Computed values

compound, system, theory, remark, shortest nonbonded distance from H of the adsorbed species to Ta of the substrate surface [angstrom], "largest S-H bond length change, adsorbed minus free molecule [angstrom]"
H₂S adsorbate on θ-TaN(0001) with 100% NH occupancy of the next N layer sites, "intact molecule, surface coverage 1.12 nm^-2", r2SCAN+rVV10, an idealized termination, 3.09, 0.012